{"formula": "LaY2Fe", "sg": "Pnma", "xc": "r²SCAN", "5d orbital population per La atom (occupied states)": 2.6, "La 5d-band center vs. EF (occupied states) [eV]": -1.43, "4f orbital population per La atom (occupied states)": 0.2, "La 4f-band center vs. EF (occupied states) [eV]": -1.16, "4d orbital population per Y atom (occupied states)": 2.0, "Y 4d-band center vs. EF (occupied states) [eV]": -1.15}
{"formula": "ThZr2F12", "sg": "C2/m", "xc": "r²SCAN", "2p orbital population per F atom (occupied states)": 5.5, "fluorine 2p band centre (filled states only, valence band top at zero) [eV]": -1.69}